First-principles data

harmonic transition-state theory on RPBE//rev-vdW-DF2 gives the elementary step H₂* → 2H* on Mo(321) in the presence of 5.4 SiCl* per nm² (1.11 nm² cell) (remark: an adsorbed state may be short-lived; the layer is metastable) a log10 of the backward rate constant in s⁻¹ (300 °C, per site at unit coverages) of 5.4.